Calculated properties

Crystal; Space group; System; Theory; Remark; Lowest zone-centre optic mode frequency (negative when imaginary) [1/cm]
ordered InP0.25As0.75; Pmm2; biaxially strained by +1.2% in the (001) plane; DFT-PBE; -; 47.57
wurtzite InSb; -; biaxially strained by -0.5% in the (11-20) plane; revPBE+D3(BJ); -; 19.66
SnSb; P6/mmm; under 6 GPa; PET-OMat-S (machine-learned potential); -; 35.95
Al3P2As; P-3m1; -; PET-OMAD-S (machine-learned potential); -; 96.25
W2MoCrN4; P-3m1; -; DFT-PBEsol; doubtful; 101.9
AgTlI2; I4/mcm; biaxially strained by -1% in the (001) plane; DFT-PBEsol; -; 22.30
AlN; P63/mmc; -; DFT (LDA); -; -50.26
AlCu; P4/mmm; biaxially strained by +2.25% in the (001) plane; vdW-DF-cx; -; 231.6
VMo7N8; P3m1; -; SevenNet-0 (machine-learned potential); -; 64.09
alpha-Al2O3; R-3c; at 5 GPa; PET-MAD-S 1.6 (machine-learned potential); -; 315.3
ordered Mo0.5W0.5Te2; -; two-dimensional structure; Stillinger-Weber (force field); -; 87.83
B20 CoSi; -; -; DFT-PBE; -; 196.3